Calculated properties

formula; space group; theory; result
Zr11Os4; Fm-3m; DFT (r2SCAN); calculated band gap with SOC 0.00 eV
CaGeBi; Cmcm, orthorhombic; r2SCAN+rVV10; "imaginary dielectric function ε_2 (interband only) at 0.5 eV 62; imaginary dielectric function ε_2 (interband only) at 0.75 eV 52; imaginary dielectric function ε_2 (interband only) at 1 eV 48; imaginary dielectric function ε_2 (interband only) at 1.25 eV 30; imaginary dielectric function ε_2 (interband only) at 1.5 eV 25; imaginary dielectric function ε_2 (interband only) at 2 eV 13"
V2W3Mo3; Immm, orthorhombic; DFT (r2SCAN); ρλ figure of merit along the worst transport axis 11.6 ×10⁻¹⁶ Ω m²
V3P; I-4, tetragonal; DFT (r2SCAN); N(E_F) 0.71 per eV per atom
USbS; P4/nmm, tetragonal; DFT (r2SCAN); enthalpy of formation -1.31 eV/atom
Cs3Cu2O4; Cmcm, orthorhombic; r2SCAN shifted to the HSE06 gap; "RI at 589 nm (along a) 2.05; index of refraction along b at a wavelength of 589 nm 1.85; n (E ∥ c, λ = 589 nm) 2.60"
BaPd5P2; Immm, orthorhombic; DFT (r2SCAN); density 8.48 g cm⁻³
LaNiSbH2; P6_3/mmc, hexagonal; hybrid DFT (HSE06); calculated electronic band gap 0.00 eV
Sr3Ag7Ga2; R-3m, rhombohedral; DFT (r2SCAN); "unscreened plasma energy of the conduction electrons 3.59 eV; lowest plasmon energy 8.89 eV; localised surface plasmon Q factor (−ε_1/ε_2) for 633 nm light 1.4; α_s (opaque sample) 25 %; daylight transmission at 10 nm thickness 37 %; hyperbolic bandwidth 0.00 eV"
NaCePo2; R-3m; r2SCAN+rVV10 shifted to the HSE06 gap; "static refractive index n(0) 2.60; electronic dielectric constant 6.79; real part of the complex refractive index at 589 nm 2.87; optical birefringence (λ → ∞) 0.147; Δn(589 nm) 0.221; direct absorption onset at α = 1 μm⁻¹ 2.66 eV"
Ba2Co5P4; C2/m, monoclinic; DFT (r2SCAN); "elastic constant C44 62.3 GPa; elastic constant C55 38.9 GPa; elastic constant C66 58.2 GPa; elastic constant C15 -11.4 GPa; elastic constant C25 -25.4 GPa; elastic constant C35 7.7 GPa"
CuH10As4O16; P-1, triclinic; r2SCAN+rVV10; "E above hull 4 meV atom⁻¹; cohesive energy E_c 3.91 eV/atom; density 3.39 g cm⁻³"
CuPdTeO6; C2/c, monoclinic; r2SCAN+U; enthalpy of formation -0.85 eV/atom
Cs2PdBr2Cl2; Cmmm, orthorhombic; hybrid DFT (HSE06); "calculated min. direct gap 2.91 eV; calculated band gap with SOC 2.82 eV"
Sr2InSn; P4/mmm, tetragonal; DFT (r2SCAN); "σ_abs/V for a small spherical nanoparticle in water at λ = 400–700 nm 31 μm²/μm³; σ_abs/V for a small spherical nanoparticle in water at λ = 700–1350 nm 5.8 μm²/μm³"
Mg4Au5In; P4/mmm, tetragonal; DFT (r2SCAN); average interband ε₂ between 800 and 2500 nm 47
Na2Cl3F6; C2/c, monoclinic; DFT (r2SCAN); enthalpy of formation -1.41 eV/atom
La5IrGa2; Pbam; DFT (r2SCAN); "reflectance at 450 nm 47 %; reflectance at 550 nm 56 %; reflectance at 633 nm 57 %; reflectance at 650 nm 57 %"
Ca2NiRhGe4; Amm2, orthorhombic; DFT (r2SCAN); average interband ε₂ between 800 and 2500 nm 25
KNpF5; C2/c; r2SCAN+U; "maximum spin moment within an atomic sphere 2.53 μB; mean spin-splitting energy over the uppermost 1 eV of the occupied bands 0.001 eV; average spin splitting in the lowest 1 eV of unoccupied states 0.001 eV; relative energy of the lowest-lying non-altermagnetic spin structure (lowest altermagnet taken as zero) 0.0 meV per magnetic atom"
Pd4Au4Bi; I4/mmm, tetragonal; DFT (r2SCAN); "reflectance at 450 nm 56 %; reflectance at 550 nm 59 %; reflectance at 633 nm 63 %; reflectance at 650 nm 64 %"
AgMnBr5; P1, triclinic; r2SCAN+U+rVV10; "in-plane electron mass 17 m_0; m*_DOS (electrons) 9.3 m_0; effective density of states in the conduction band at room temperature 7.1e+20 cm⁻³; ΔE to next CB (same spin) 0.02 eV; m_h* 7.6 m_0; effective mass of holes within the layers 8.0 m_0"
Ti3PtAl2C; Fd-3m, cubic; DFT (r2SCAN); "average Bader charge of Ti 1.40 e; average Bader charge of Pt -4.12 e; average Bader charge of Al 1.06 e; average Bader charge of C -2.18 e"
CrMn2GaC; P4/mmm, tetragonal; DFT (r2SCAN); "size of the Mn NMR quadrupolar coupling C_Q 85.8 MHz; highest ν_NQR(Mn) 25.5 MHz; electric field gradient (EFG) V_zz at gallium nuclei -2.71 ×10²¹ V/m²; Ga-site field-gradient asymmetry parameter 0.26; size of the Ga NMR quadrupolar coupling C_Q 11.2 MHz; highest ν_NQR(Ga) 5.66 MHz"